Calculated properties

CdSc₄Sb₄Se [No. 160] by PET-MAD-S 1.6 (machine-learned potential) → C44 6.09 GPa, Hill-averaged Poisson ratio 0.421, aggregate compressional wave velocity VP 3.715 km/s, transverse sound velocity vt of the polycrystalline aggregate 1.374 km/s, Debye temperature from elastic constants 142.7 K
TiPdGe [Pnma], -0.5% uniaxial strain along [001] by PBEsol → E(ε) − E(0) 0.279 meV atom⁻¹, uniaxial stress σ (positive in tension) -1.155 GPa
CaLaIrZn [No. 38], uniaxial strain ε = -2.25% along [001] by LDA → electronic DOS in a window of about ±0.2 eV centered on the Fermi energy 0.677 states/eV per atom, average Fermi velocity 3.540 10⁵ m/s
TeSeO4 [Pmm2] by B1WC (remark: doubtful: it includes the strain energy of another functional's geometry) → energy relative to the ordered Pmmn structure 6.368 meV atom⁻¹
TiPtSi [P-62m] by PBEsol → formation enthalpy -1.0 eV atom⁻¹
YAgSe₂ [No. 12] by DD-RSH-CAM → computed energy band gap 2.9 eV
Cd2Sn2ZnSe5 [R3m], at 4.5 GPa by PBEsol → volume 22 Å³/atom
Pb₄CdS₂Se₃ [No. 160], at p = 2 GPa by PBEsol → computed direct band gap 0.279 eV
MgCu₂SiS₂TeSe [No. 8], ordered, space group Cm, 50% unlike pairs by PBEsol → formation enthalpy -0.4 eV atom⁻¹
Co₃CuIn₂ [No. 156] by HISS → electronic DOS in a window of about ±0.2 eV centered on the Fermi energy 0.182 states/eV per atom, spin polarisation of the electronic states near the Fermi level 22.62 %, maximum local spin moment 2.364 μ_B
TiNb₄ [No. 87], at p = 3 GPa by OFR2 → electronic DOS in a window of about ±0.2 eV centered on the Fermi energy 1.556 states/eV per atom
1T-HfSe₂, under +3.38% shear between [112̄0] and [11̄00] by ωB97X → computed energy band gap 5.1 eV [experiment: HfSe2 (P-3m1): band gap = 1.13 eV (n-type)]
hcp Mg [P63/mmc] by LDA → computed energy band gap 0.0 eV [experiment: band gap = 0 eV (hex, a metal, no gap)]
C₁₀H₆Ga₂F₄N₄ [No. 12], uniaxial strain ε = +1.5% along [001] by HISS → computed direct band gap 5.493 eV
Ni₅Cu₃ [No. 166] by SevenNet-0 (machine-learned potential) → Hill-averaged shear modulus GH 62.96 GPa, Young's modulus E in the Hill approximation 169.4 GPa, C11 282.9 GPa, C12 142.4 GPa, C13 119.1 GPa, C33 317.1 GPa
Mg₂ZnBN₃ [No. 194] by PET-OMat-S (machine-learned potential) → C44 26.45 GPa, Hill-averaged Poisson ratio 0.329, aggregate compressional wave velocity VP 7.202 km/s, transverse sound velocity vt of the polycrystalline aggregate 3.638 km/s, Debye temperature from elastic constants 524.6 K